Compound & Case & Functional & Remark & Result \\
\hline
amorphous indium gallium zinc oxide with an atomic ratio of In:Ga:Zn = 3:2:1 & In atom (with a share of the trapped electrons; neighbours O at 2.06, 2.20, 2.25, 2.26 and 2.42 Å; nearest metal In at 2.93 Å; 3.33 Å from the defect) at an O vacancy holding one H (charge -1; as H on metal; the missing O was bonded to 2 In and 1 Ga; nearest metals Ga at 1.9 Å, In at 2.3 Å, In at 2.3 Å, In at 3.3 Å and In at 3.5 Å) & HSE06 on r2SCAN geometries & such values missed their lab check, which had only other elements; a learned potential made the glass; it may ionize in a larger cell; metals trap two of the electrons, and in HSE06 such forms are almost never as stable as charge +1 & quadrupole coupling C_Q of ¹¹⁵In -185 MHz; field-gradient asymmetry η 0.70 \\
amorphous indium gallium zinc oxide with an atomic ratio of In:Ga:Zn = 1:1:2 & In atom (bonded to 5 O; 3.35 Å from the defect) at interstitial H (charge -1; as H on metal; nearest metals Zn at 1.7 Å, Ga at 1.7 Å, Zn at 2.6 Å, Ga at 3.2 Å and In at 3.3 Å) & DFT-r2SCAN & such values missed their lab check, which had only other elements; a learned potential made the glass; usually not the lowest form at this charge; includes a lasting rearrangement of the glass & quadrupole coupling C_Q of ¹¹⁵In 212 MHz; field-gradient asymmetry η 0.12 \\
amorphous ternary oxide containing indium and gallium in a mole ratio of 1 to 2 & In atom (bonded to 6 O; 3.82 Å from the defect) at an O vacancy holding two H (charge 0; as two H on metals; the missing O was bonded to 2 In and 1 Ga; nearest metals Ga at 1.9 Å, Ga at 2.7 Å, In at 2.9 Å, Ga at 3.2 Å and In at 3.3 Å) & DFT-r2SCAN & such values missed their lab check, which had only other elements; a learned potential made the glass & quadrupole coupling C_Q of ¹¹⁵In -183 MHz; field-gradient asymmetry η 0.47 \\
amorphous indium gallium zinc oxide with an atomic ratio of In:Ga:Zn = 5:1:3 & In atom (bonded to 5 O and 1 H; to 6 O without the defect; 1.99 Å from the defect) at an O vacancy holding two H (charge 0; as two H on metals; the missing O was bonded to 2 In, 1 Ga and 1 Zn; nearest metals Zn at 2.1 Å, Ga at 2.1 Å, In at 2.2 Å, In at 2.3 Å and In at 3.4 Å) & HSE06 on r2SCAN geometries & such values missed their lab check, which had only other elements; a learned potential made the glass; the sign means little, as η is near 1 & quadrupole coupling C_Q of ¹¹⁵In 161 MHz \\
amorphous In-Zn oxide (In:Zn = 1:1) & In atom (bonded to 5 O; 2.74 Å from the defect) at interstitial H (charge +1; as a hydroxyl; nearest metals In at 2.4 Å, Zn at 2.4 Å, In at 2.7 Å, Zn at 2.7 Å and In at 2.7 Å) & HSE06 on r2SCAN geometries & such values missed their lab check, which had only other elements; a learned potential made the glass & quadrupole coupling C_Q of ¹¹⁵In 212 MHz \\
amorphous indium gallium zinc oxide with an atomic ratio of In:Ga:Zn = 4:1:1 & In atom (bonded to 6 O; 2.56 Å from the defect) at interstitial H (charge -1; as a hydroxyl; nearest metals In at 2.6 Å, In at 2.7 Å, In at 2.8 Å, Zn at 3.2 Å and In at 3.2 Å) & HSE06 on r2SCAN geometries & such values missed their lab check, which had only other elements; a learned potential made the glass; it may ionize in a larger cell; metals trap two of the electrons, and in HSE06 such forms are almost never as stable as charge +1 & quadrupole coupling C_Q of ¹¹⁵In -162 MHz \\
amorphous InGaZnO4 & In atom (with a share of the trapped electrons; neighbours O at 2.14, 2.18, 2.30 and 2.32 Å; nearest metal Ga at 2.61 Å; 1.52 Å from the defect) at an O vacancy with one H 2.6 Å away (charge -1; as H on metal; the missing O was bonded to 1 In, 1 Ga and 1 Zn; the metals nearest to the vacant site are In at 1.5 Å, Ga at 1.6 Å, Ga at 2.6 Å, Ga at 3.5 Å and Ga at 3.6 Å) & HSE06 on r2SCAN geometries & such values missed their lab check, which had only other elements; a learned potential made the glass; the structure isn't a minimum in HSE06; metals trap two of the electrons, and in HSE06 such forms are almost never as stable as charge +1 & quadrupole coupling C_Q of ¹¹⁵In -292 MHz; field-gradient asymmetry η 0.53 \\
amorphous ternary oxide containing indium and zinc in a mole ratio of 5 to 1 & In atom (bonded to 6 O at 2.12 to 2.32 Å), quenched structure 4, no defects & DFT-r2SCAN & such values missed their lab check, which had only other elements; a learned potential made the glass & quadrupole coupling C_Q of ¹¹⁵In 190 MHz; field-gradient asymmetry η 0.35 \\
amorphous In-Ga-Zn oxide (In:Ga:Zn = 2:3:1) & In atom (bonded to 6 O; 2.98 Å from the defect) at interstitial H (charge +1; as a hydroxyl; nearest metals Zn at 2.3 Å, Zn at 2.4 Å, Ga at 2.4 Å, Ga at 2.5 Å and In at 3.0 Å) & LAK on r2SCAN geometries & such values missed their lab check, which had only other elements; a learned potential made the glass & quadrupole coupling C_Q of ¹¹⁵In 218 MHz \\
amorphous In-Ga-Zn oxide (In:Ga:Zn = 1:4:1) & In atom (bonded to 6 O at 2.04 to 2.58 Å), defect-free, quenched sample 7 & DFT-r2SCAN & such values missed their lab check, which had only other elements; a learned potential made the glass & quadrupole coupling C_Q of ¹¹⁵In -217 MHz; field-gradient asymmetry η 0.66 \\
amorphous In-Zn oxide (In:Zn = 2:1) & In atom (bonded to 6 O; 3.73 Å from the defect) at interstitial H (charge -1; as a hydroxyl; nearest metals Zn at 2.4 Å, In at 2.5 Å, Zn at 2.6 Å, In at 2.8 Å and In at 3.1 Å) & DFT-r2SCAN & such values missed their lab check, which had only other elements; a learned potential made the glass; metals trap two of the electrons, and in HSE06 such forms are almost never as stable as charge +1; includes a lasting rearrangement of the glass & quadrupole coupling C_Q of ¹¹⁵In 106 MHz; field-gradient asymmetry η 0.81 \\
amorphous ternary oxide containing indium and gallium in a mole ratio of 2 to 1 & In atom (bonded to 6 O at 2.08 to 2.44 Å) (the lower in coupling of 2 such), quenched structure 6, no defects & DFT-r2SCAN & such values missed their lab check, which had only other elements; a learned potential made the glass & quadrupole coupling C_Q of ¹¹⁵In 243 MHz; field-gradient asymmetry η 0.69 \\